First-principles data

At the r²SCAN level, S (P3221) (remark: doubtful: it relaxed to a cell whose proportions differ from the given one's by over 8%) shows a min. optical phonon freq. at Γ (imag. as negative) of 92.69 cm⁻¹. According to PBE+D3(BJ), rhombohedral Sb (at 4.5 gigapascals) has a min. optical phonon freq. at Γ (imag. as negative) of 79.81 cm⁻¹. At the MACE-MPA-0 (machine-learned potential) level, Ba2HgO3 (C2/c) shows a min. optical phonon freq. at Γ (imag. as negative) of 21.87 cm⁻¹. According to SevenNet-l3i5 (machine-learned potential), cubic CaTiO3 (Pm-3m) has a min. optical phonon freq. at Γ (imag. as negative) of -142.4 cm⁻¹. At the PBE+D3 level, InN (at 4.5 gigapascals) shows a min. optical phonon freq. at Γ (imag. as negative) of 77.31 cm⁻¹. At the PBEsol level, orthorhombic perovskite BaZrS3 (+3% biaxial strain parallel to (100), zero out-of-plane strain) shows a min. optical phonon freq. at Γ (imag. as negative) of 39.82 cm⁻¹. According to PBE, L12 TaRh3 has a min. optical phonon freq. at Γ (imag. as negative) of 122.2 cm⁻¹. At the MACE-MPA-0 (machine-learned potential) level, RbYHf2O6 (P4/mmm) shows a min. optical phonon freq. at Γ (imag. as negative) of -156.4 cm⁻¹.